Simulation summary

| crystal | case | theory | remark | mean energy of the majority-spin V d level in the conduction band (above the valence band edge) [eV] | bottom of the majority-spin V d level in the conduction band (above the valence band edge) [eV] | top of the majority-spin V d level in the conduction band (above the valence band edge) [eV] | filling of the majority-spin V d level in the conduction band [%] | share on V of the majority-spin V d level in the conduction band [%] |
|---|---|---|---|---|---|---|---|---|
| substitutionally V-doped HfS2 (P-3m1, 4.17% of Hf sites, 6.2×10²⁰ cm⁻³) | non-SOC calculation, bulk layered phase, ordered array of charge-neutral dopants, undoped lattice constants from r2SCAN+rVV10 | LAK on r²SCAN+rVV10 geometries | not checked against measurements | 2.49 | 2.40 | 2.59 | 0.0 | 34 |
| 2H-WSe2:V (P63/mmc, 12.5% W-site substitution, [V] = 2.0×10²¹ cm⁻³) | non-SOC calculation, bulk layered phase, ordered array of charge-neutral dopants, undoped lattice constants from r2SCAN+rVV10 | TASK on r²SCAN+rVV10 geometries | not checked against measurements | 1.59 | 0.82 | 2.68 | 0.0 | 45 |